Calculated properties

formula  symmetry  functional  remark  bulk elastic modulus [GPa]
TiTa2Si2C5  No. 156  HSEsol  -  220
YHfN2  No. 166  DFT-PBEsol  -  225
Al3Co2  P-3m1  optB88-vdW  -  140
HfTiCN  No. 109  DFT-PBEsol  -  267
CsRbSe  No. 216  BEEF-vdW  -  12
Ta3W5  No. 229  EAM (force field)  -  260
ZnCuSnSiAs4  No. 82  DFT (LDA)  -  75
HfTi4NbN6  No. 123  DFT-PBEsol  -  295
Ge3Sn3S2Se4  No. 164  PET-OMAD-S (machine-learned potential)  -  58
Hf4AuC2P  No. 187  PET-OMat-S (machine-learned potential)  -  167
As5P3  No. 1  rVV10  -  32
Tl4AsBi3  P-43m  SevenNet-0 (machine-learned potential)  -  36
Ir3Ge  No. 140  DFT-PBEsol  -  312
CaMgAgEu  F-43m  DFT-r2SCAN  not the ground state  30
Rb2TlKH4  No. 65  DFT-PBEsol  -  15
MgAu2ZnAl  P3m1  DFT-PBEsol  -  100
ordered Cd0.375Mg0.625S0.75Se0.25  No. 156  MACE-MPA-0 (machine-learned potential)  -  51
NbGaBr6  R-3  PET-MAD-S 1.6 (machine-learned potential)  -  10
chalcopyrite lithium gallium diselenide  -  DFT-PBEsol  -  39
Pt2AgCu3  No. 123  EAM (force field)  doubtful: it relaxed to a cell whose proportions differ from the given one's by over 8%  149
Mo2AlSb3  No. 115  MACE-MPA-0 (machine-learned potential)  doubtful: the cell is unstable against strain in DFT  139
TaCu2Al3  No. 123  DFT-PBEsol  -  144
Al4NPAs2  No. 111  DFT-HSE06  -  100
Ti3TaC  No. 221  DFT-HSE06  -  180